Calculated properties

| Formula | Symmetry | Case | Method | Remark | Result |
|---|---|---|---|---|---|
| bulk polar orthorhombic (Pca21) Hf0.5Zr0.5O2 | - | - | LDA on r²SCAN+rVV10 geometries | not checked against measurements | energy with respect to the bulk monoclinic (P21/c) phase 43.3 meV per cation |
| SiO2 (amorphous, 4.1 surface OH per nm²) | - | C atom (in C5H13O2Si; bonded to 3 H and C) of the adsorbed product of the step O-H* + Si(nPr)(OMe)3 → O-Si(nPr)(OMe)2* + MeOH, surface coverage 0.69 nm⁻² | HSE06 ΔSCF on r²SCAN+rVV10 geometries | not checked against measurements; one small patch, and a learned potential made the glass; the surface is metastable, as it has a lower form; the product may have lower forms | core-level C 1s binding-energy shift (relative to C bonded to 3 H and C in gaseous Si(nPr)(OMe)3) 0.28 eV |
| a-HfO2 with an OH site density of 6.7 sites/nm² | - | reaction [C6H13S]* + HfCl4 → Cl* + [C6H13S]HfCl3 at a full inhibitor layer of hexanethiol (bound by HexSH + OH* → C6H13S* + H2O; 4.2 per nm²), A = 1.19 nm², P = 10 Pa | transition-state theory on ωB97M-V//r²SCAN+rVV10 | not checked against measurements; from a constrained structure, not a true saddle; one patch of a glass that a learned potential made; the top may be a constrained point on the way into the layer; with estimated vibrations | Arrhenius activation energy for reaction from the adsorbed state (250 °C) 1.14 eV; log10[k(250 °C)/s⁻¹] for the adsorbed precursor state reacting 2.1; log10 of the reactive sticking coefficient at 250 °C -6.6 |
| indium(III) antimonide (InSb) | F-43m, no. 216 | (111) CTB, rotational twin, 3% compressive strain normal to the plane, including the work against the corresponding constant stress | DFT (r2SCAN) | not checked against measurements | fault energy per unit area 21.5 mJ/m² |
| wurtzite GaN | P63mc | interstitial Ti, charge +1, spin 3/2, about C3v symmetry, nucleus: Ga with 4 N at 1.84 to 2.05 Å and 1 Ti at 2.34 Å, 2.34 Å from the atom with the most spin, mean of 3 alike | hybrid DFT (HSE06) | the ground state is unsure; the isotropic part lacks core polarization | isotropic hf interaction constant a of ⁶⁹Ga 52.5 MHz; b(⁶⁹Ga) (axial hf term, A∥ = a + 2b) 6.49 MHz |
| Si(111), with one H on each top Si atom | - | reaction Si-H* + InMe3 → Si-InMe2* + CH4 (ligand exchange on a hydrogen-ended surface), 1.15 nm² cell | HSE06-D3(BJ)//r²SCAN+rVV10 | its k-points omit Γ, so the gap may be too wide | calculated thin-slab band gap including surface states before the reaction 1.85 eV; vacuum-referenced highest occupied level of the unreacted slab -5.27 eV; slab LUMO energy relative to vacuum before the reaction step -3.42 eV; calculated energy gap of the thin slab including surface states at the reaction's saddle point 1.85 eV; calculated thin-slab band gap including surface states after the reaction and removal of any gaseous product 1.85 eV; highest occupied level of the slab relative to the vacuum level after the reaction and removal of any gaseous product -5.08 eV |
| one Zr atom on free-standing nanoporous graphene with a F-terminated one-ring pore (6 C atoms removed, 6 rim atoms each bonded to one F) | - | - | rev-vdW-DF2 on r²SCAN+rVV10 geometries | the same calculation in r2SCAN+rVV10 missed its lab check | energy of the transition state for crossing the sheet, with the free atom as zero -2.23 eV; energy at the top of the pass-through path measured from the adatom state on the pristine monolayer -0.08 eV |
| a-InGaZnO4 | - | Zn atom (bonded to 4 O at 1.91 to 2.11 Å), defect-free quenched configuration #2 | HSE06 on r²SCAN geometries | such values missed their lab check; a learned potential made the glass | nuclear quadrupole coupling constant C_Q of ⁶⁷Zn -24.5 MHz |